Relaxed structures from a DFT study of N on O's site next to Sc on Hf's site in HfO2 (Pca21); at a 3-fold site of O

They can include metastable forms, forms that only their symmetry keeps from distorting, and reference structures, such as a clean host or a free molecule. Many lattices were held, and may come from another functional. Learned potentials proposed many of the starting structures, and made any amorphous part.

A supercell with the defect (31 Hf, 1 N, 63 O and 1 Sc atoms, charge +3, net moment 1 μB), relaxed in r2SCAN:
96
Lattice="10.4922 0 0 0 5.0301 10.1176 5.2461 -10.0602 0" pbc="T T T"
Hf 8.053 -6.192 0.026
Hf 10.67 -3.879 0.041
Hf 5.433 -3.837 0
Hf 8.058 -1.209 0.032
Hf 2.781 -1.149 0.009
O 4.022 -4.83 1.235
O 6.652 -0.154 1.224
O 4.014 0.253 1.208
O 6.643 -5.196 1.262
O 11.912 -5.243 1.28
O 9.285 -4.827 1.299
O 1.405 -0.186 1.264
O 9.272 0.203 1.275
O 5.98 -7.873 1.791
O 11.204 -7.877 1.798
O 13.854 -7.199 1.773
O 5.944 -2.841 1.83
O 8.591 -7.163 1.856
O 11.266 -2.858 1.89
O 8.571 -2.166 1.854
O 3.389 -2.123 1.881
Hf 13.03 -3.882 2.439
Hf 5.149 -1.039 2.36
Hf 5.092 -6.198 2.501
Hf 7.691 -3.87 2.539
Hf 10.322 -1.164 2.519
Hf 2.453 1.192 2.502
Hf 7.718 1.195 2.52
Hf 10.352 -6.177 2.561
O 3.95 0.138 3.729
O 6.537 -5.327 3.796
O 11.764 -5.033 3.824
O 3.923 -4.805 3.775
O 9.081 -4.827 3.829
O 6.465 -0.231 3.776
O 1.148 -0.126 3.763
O 9.062 0.187 3.807
O 12.41 -7.865 4.315
O 15.049 -7.171 4.326
O 7.018 -2.847 4.332
O 9.836 -7.174 4.372
O 9.865 -2.181 4.364
O 1.995 2.046 4.423
O 12.985 -2.757 4.51
Hf 8.052 -1.19 5.047
Sc 2.638 -0.678 5.048
Hf 8.067 -6.268 5.064
Hf 13.301 -6.199 5.057
Hf 5.518 -4.056 5.127
Hf 5.444 1.16 5.053
Hf 10.596 1.2 5.086
Hf 10.562 -3.909 5.155
N 3.645 -2.699 5.221
O 6.651 -5.254 6.342
O 11.865 -5.273 6.327
O 9.25 -4.872 6.342
O 6.663 -0.207 6.3
O 4.018 0.203 6.333
O 9.242 0.176 6.328
O 14.501 -4.895 6.366
O 11.818 -0.132 6.397
O 3.344 -2.283 6.487
O 5.92 -2.857 6.84
O 8.591 -2.207 6.837
O 11.231 -2.875 6.873
O 5.939 2.121 6.895
O 0.686 2.185 6.899
O 8.566 2.841 6.854
O 3.314 2.863 6.914
Hf 10.304 -6.256 7.611
Hf 15.551 -6.237 7.648
Hf 12.883 -3.996 7.641
Hf 7.686 -3.844 7.626
Hf 10.312 -1.167 7.593
Hf 5.155 -1.115 7.599
Hf 2.428 1.201 7.647
Hf 7.712 1.165 7.589
O 11.707 -5.236 8.847
O 9.08 -4.834 8.842
O 6.478 -0.198 8.85
O 3.855 0.177 8.839
O 6.45 -5.212 8.865
O 14.31 -4.873 8.884
O 11.711 -0.2 8.885
O 9.097 0.198 8.869
O 12.402 -2.85 9.333
O 4.485 -2.215 9.261
O 7.148 -2.839 9.402
O 9.767 -2.153 9.392
O 7.173 2.159 9.408
O 4.547 2.886 9.446
O 1.932 2.157 9.461
O 9.801 2.851 9.453
Hf 5.4 -3.853 10.113
Hf 10.657 -3.809 10.08
Hf 13.283 -1.178 10.092

A supercell with the defect (31 Hf, 1 N, 63 O and 1 Sc atoms, charge +3, net moment 1 μB), relaxed in HSE06:
96
Lattice="10.4922 0 0 0 5.0301 10.1176 5.2461 -10.0602 0" pbc="T T T"
Hf 5.396 -8.876 0.003
Hf 8.052 -6.194 0.032
Hf 10.668 -3.874 0.049
Hf 5.433 -3.829 0.009
Hf 2.779 -1.151 0.016
Hf 8.057 -1.213 0.04
O 4.03 -4.836 1.24
O 6.659 -0.146 1.229
O 4.025 0.246 1.207
O 6.653 -5.184 1.267
O 11.923 -5.232 1.282
O 9.296 -4.837 1.302
O 1.416 -0.174 1.269
O 9.282 0.193 1.278
O 5.988 -7.862 1.782
O 11.214 -7.865 1.783
O 8.601 -7.173 1.843
O 13.864 -7.21 1.758
O 5.956 -2.826 1.815
O 8.582 -2.178 1.842
O 11.279 -2.845 1.879
O 3.403 -2.133 1.861
Hf 13.035 -3.881 2.44
Hf 5.151 -1.033 2.36
Hf 5.091 -6.2 2.508
Hf 7.691 -3.866 2.548
Hf 10.322 -1.166 2.527
Hf 2.452 1.198 2.507
Hf 7.72 1.201 2.526
Hf 10.353 -6.18 2.566
O 3.938 0.131 3.727
O 6.527 -5.32 3.801
O 11.753 -5.014 3.825
O 3.915 -4.818 3.778
O 9.07 -4.84 3.832
O 6.454 -0.218 3.778
O 1.14 -0.122 3.772
O 9.051 0.177 3.809
O 12.4 -7.85 4.3
O 15.037 -7.184 4.312
O 7.009 -2.84 4.321
O 9.825 -7.183 4.36
O 9.854 -2.194 4.351
O 1.984 2.055 4.41
O 13.032 -2.732 4.49
Hf 8.064 -6.273 5.069
Hf 13.302 -6.202 5.064
Hf 5.522 -4.056 5.138
Hf 8.048 -1.193 5.054
Sc 2.636 -0.671 5.058
Hf 5.442 1.165 5.059
Hf 10.593 1.204 5.094
Hf 10.548 -3.913 5.163
N 3.658 -2.706 5.22
O 11.871 -5.265 6.328
O 6.662 -5.242 6.346
O 9.255 -4.886 6.345
O 6.671 -0.198 6.304
O 4.029 0.193 6.333
O 9.249 0.165 6.331
O 14.51 -4.907 6.37
O 11.824 -0.118 6.405
O 3.347 -2.296 6.465
O 5.926 -2.847 6.835
O 8.598 -2.219 6.824
O 8.574 2.828 6.839
O 11.235 -2.865 6.854
O 5.947 2.132 6.882
O 0.691 2.199 6.886
O 3.321 2.85 6.901
Hf 10.301 -6.263 7.617
Hf 12.875 -3.995 7.645
Hf 7.684 -3.839 7.637
Hf 10.312 -1.169 7.597
Hf 5.158 -1.114 7.607
Hf 7.711 1.169 7.594
Hf 15.548 -6.24 7.656
Hf 2.424 1.207 7.657
O 11.689 -5.219 8.846
O 9.063 -4.846 8.845
O 3.841 0.167 8.84
O 6.434 -5.2 8.87
O 14.292 -4.883 8.887
O 6.465 -0.185 8.854
O 11.697 -0.189 8.891
O 9.084 0.187 8.872
O 12.389 -2.837 9.318
O 4.476 -2.222 9.252
O 7.137 -2.827 9.393
O 9.755 -2.165 9.377
O 1.918 2.171 9.448
O 7.161 2.173 9.394
O 9.788 2.84 9.442
O 4.535 2.873 9.431
Hf 10.656 -3.801 10.084
Hf 13.281 -1.182 10.094

A supercell with the defect (31 Hf, 1 N, 63 O and 1 Sc atoms, charge +3, net moment 1 μB), relaxed in PBEsol:
96
Lattice="10.4922 0 0 0 5.0301 10.1176 5.2461 -10.0602 0" pbc="T T T"
Hf 8.054 -6.191 0.025
Hf 10.672 -3.879 0.039
Hf 8.06 -1.21 0.031
Hf 2.782 -1.149 0.007
O 4.022 -4.829 1.239
O 6.652 -0.153 1.226
O 4.011 0.256 1.212
O 6.641 -5.196 1.266
O 11.91 -5.245 1.284
O 9.284 -4.825 1.303
O 1.403 -0.186 1.269
O 9.271 0.205 1.279
O 5.981 -7.873 1.789
O 11.203 -7.878 1.796
O 13.854 -7.198 1.772
O 5.945 -2.84 1.827
O 8.592 -7.161 1.855
O 11.266 -2.858 1.884
O 8.571 -2.164 1.852
O 3.39 -2.121 1.876
Hf 13.03 -3.881 2.437
Hf 5.148 -1.036 2.36
Hf 5.09 -6.196 2.5
Hf 7.689 -3.87 2.538
Hf 10.322 -1.163 2.517
Hf 2.451 1.192 2.502
Hf 7.716 1.195 2.519
Hf 10.35 -6.177 2.56
O 3.953 0.143 3.733
O 6.537 -5.328 3.799
O 11.764 -5.029 3.829
O 3.921 -4.806 3.778
O 9.079 -4.827 3.833
O 6.467 -0.231 3.78
O 1.151 -0.129 3.767
O 9.064 0.189 3.811
O 12.408 -7.865 4.314
O 15.049 -7.169 4.324
O 7.018 -2.847 4.33
O 9.836 -7.171 4.372
O 9.864 -2.181 4.361
O 1.995 2.044 4.421
O 12.995 -2.757 4.499
Hf 8.055 -1.19 5.044
Sc 2.645 -0.681 5.048
Hf 8.065 -6.266 5.062
Hf 13.302 -6.197 5.053
Hf 5.515 -4.052 5.124
Hf 5.444 1.159 5.051
Hf 10.599 1.198 5.084
Hf 10.557 -3.911 5.157
N 3.653 -2.696 5.215
O 6.646 -5.255 6.347
O 11.858 -5.279 6.331
O 9.243 -4.872 6.347
O 6.665 -0.207 6.303
O 4.016 0.203 6.34
O 9.244 0.176 6.332
O 14.494 -4.889 6.371
O 11.821 -0.135 6.399
O 3.344 -2.283 6.478
O 5.92 -2.856 6.838
O 8.594 -2.207 6.834
O 8.566 2.844 6.85
O 11.231 -2.878 6.872
O 5.938 2.117 6.896
O 0.686 2.182 6.896
O 3.313 2.863 6.911
Hf 10.301 -6.257 7.609
Hf 15.55 -6.236 7.644
Hf 12.879 -4.002 7.64
Hf 7.682 -3.844 7.624
Hf 10.311 -1.167 7.591
Hf 5.156 -1.113 7.6
Hf 2.427 1.199 7.644
Hf 7.712 1.165 7.587
O 9.081 -4.832 8.846
O 3.858 0.179 8.844
O 6.451 -5.214 8.87
O 11.708 -5.239 8.853
O 14.312 -4.87 8.889
O 6.481 -0.198 8.855
O 11.713 -0.202 8.888
O 9.099 0.199 8.873
O 12.4 -2.851 9.33
O 4.484 -2.213 9.259
O 7.147 -2.839 9.4
O 9.766 -2.151 9.39
O 7.174 2.157 9.405
O 4.547 2.888 9.444
O 9.801 2.852 9.449
O 1.933 2.155 9.458
Hf 5.401 -3.853 10.112
Hf 10.658 -3.809 10.077
Hf 13.284 -1.178 10.091
Hf 5.434 1.194 10.115

A supercell with the defect (31 Hf, 1 N, 63 O and 1 Sc atoms, charge +3, net moment 1 μB), relaxed in RPBE:
96
Lattice="10.4922 0 0 0 5.0301 10.1176 5.2461 -10.0602 0" pbc="T T T"
Hf 8.055 -6.19 0.019
Hf 10.673 -3.883 0.028
Hf 8.062 -1.205 0.022
O 4.011 -4.822 1.226
O 6.64 -0.168 1.217
O 3.998 0.267 1.208
O 11.896 -5.26 1.275
O 6.628 -5.211 1.255
O 9.271 -4.811 1.293
O 1.391 -0.202 1.256
O 9.259 0.219 1.268
O 5.966 -7.889 1.805
O 11.187 -7.895 1.818
O 13.838 -7.184 1.795
O 8.575 -7.144 1.879
O 5.915 -2.868 1.86
O 11.244 -2.878 1.905
O 3.364 -2.103 1.902
O 8.548 -2.145 1.874
Hf 13.024 -3.879 2.429
Hf 5.142 -1.048 2.36
Hf 5.091 -6.195 2.494
Hf 7.688 -3.872 2.529
Hf 10.321 -1.163 2.506
Hf 2.453 1.189 2.495
Hf 7.713 1.189 2.513
Hf 10.351 -6.174 2.555
O 3.964 0.148 3.729
O 6.55 -5.337 3.788
O 11.779 -5.048 3.821
O 3.932 -4.788 3.766
O 9.092 -4.808 3.824
O 6.472 -0.252 3.775
O 1.157 -0.135 3.751
O 9.075 0.202 3.801
O 12.426 -7.885 4.336
O 15.068 -7.15 4.348
O 7.026 -2.853 4.342
O 9.857 -7.152 4.395
O 9.884 -2.16 4.38
O 2.017 2.024 4.446
O 12.961 -2.766 4.515
Hf 13.3 -6.195 5.045
Hf 8.057 -1.188 5.036
Sc 2.641 -0.676 5.032
Hf 5.444 1.157 5.047
Hf 8.069 -6.264 5.056
Hf 5.513 -4.05 5.109
Hf 10.57 -3.904 5.144
Hf 10.599 1.196 5.077
N 3.642 -2.679 5.211
O 6.635 -5.27 6.334
O 11.852 -5.287 6.322
O 9.237 -4.852 6.335
O 6.653 -0.219 6.293
O 4.004 0.217 6.331
O 9.233 0.191 6.323
O 14.488 -4.879 6.358
O 11.813 -0.155 6.385
O 3.344 -2.268 6.492
O 5.911 -2.87 6.848
O 11.227 -2.888 6.889
O 8.581 -2.19 6.852
O 5.922 2.101 6.921
O 0.672 2.16 6.92
O 3.297 2.886 6.936
O 8.549 2.863 6.875
Hf 10.306 -6.251 7.603
Hf 15.554 -6.234 7.634
Hf 12.888 -4 7.632
Hf 7.686 -3.848 7.613
Hf 10.312 -1.166 7.585
Hf 5.155 -1.115 7.589
Hf 2.431 1.194 7.634
Hf 7.714 1.163 7.583
O 11.729 -5.258 8.845
O 9.102 -4.817 8.837
O 6.496 -0.217 8.845
O 3.874 0.19 8.834
O 6.471 -5.229 8.857
O 14.332 -4.857 8.877
O 11.73 -0.218 8.875
O 9.115 0.212 8.864
O 12.418 -2.868 9.348
O 4.496 -2.204 9.271
O 7.165 -2.857 9.416
O 9.785 -2.135 9.413
O 7.194 2.135 9.434
O 1.957 2.132 9.484
O 4.57 2.909 9.471
O 9.824 2.872 9.472
Hf 5.405 -3.857 10.103
Hf 10.659 -3.816 10.073
Hf 13.286 -1.177 10.087
Hf 5.432 1.189 10.106
Hf 2.783 3.882 10.116
